DFT results

Task: estimate the PBE0@PBE result for ordered Ge0.5Si0.5C (#160).
Answer: theoretical lowest direct bandgap 3.529 eV

Q: What does PBEsol give for CaRu2P2 (I4/mmm)?
A: The electronic DOS in a window of about ±0.2 eV centered on the Fermi energy is 0.281 states/eV per atom, the Drude plasma energy ħω_p averaged over directions is 4.231 eV, the unscreened plasma energy in the basal plane is 3.892 eV, the ωp ∥ c is 4.838 eV, the direction-averaged ρλ is 17.24 10⁻¹⁶ Ω m² and the ρλ perpendicular to the c-axis is 20.20 10⁻¹⁶ Ω m².